1. α-quartz silicon(IV) oxide, Re-for-Si substitution: r²SCAN with HSE06 band edges (remark: a further charge may be stable) highest stable charge 2 e
2. CH3CH(CH3)CH3 adsorbed on Ru(10-11): optB88-vdW//rev-vdW-DF2 (remark: the same calculation in rev-vdW-DF2 missed its lab check on binding energies) harmonic free energy of adsorption at 10 Pa (200 °C) 0.43 eV, harmonic free energy of adsorption at 10 Pa (300 °C) 0.66 eV, harmonic free energy of adsorption at 10 Pa (400 °C) 0.87 eV